Within r2SCAN with spin–orbit coupling, negative charge carriers (e⁻) in rhombohedral Au3AsS3 in R3c is found to have a peak τ-scaled power factor σS²/τ at 300 K of 17 ×10¹⁰ W/(m K² s), a peak τ-scaled power factor σS²/τ at 600 K of 35 ×10¹⁰ W/(m K² s) and a peak τ-scaled power factor σS²/τ at 900 K of 45 ×10¹⁰ W/(m K² s).